formula; space group; case; method; result
tricalcium disilicate; Ima2, orthorhombic; conduction electrons; r2SCAN with spin–orbit coupling; "Seebeck coefficient at 900 K (doping 1e+18 per cm³) -551 μV/K; Seebeck coefficient at 900 K (doping 1e+19 per cm³) -354 μV/K; Seebeck coefficient at 900 K (doping 1e+20 per cm³) -168 μV/K"
Ca5SnTe6; C2/m, monoclinic; free holes; HSE06 with spin–orbit coupling; "Seebeck coefficient at 600 K (doping 1e+18 per cm³) 706 μV/K; Seebeck coefficient at 600 K (doping 1e+19 per cm³) 508 μV/K; Seebeck coefficient at 600 K (doping 1e+20 per cm³) 312 μV/K; Seebeck coefficient at 600 K (doping 1e+21 per cm³) 127 μV/K"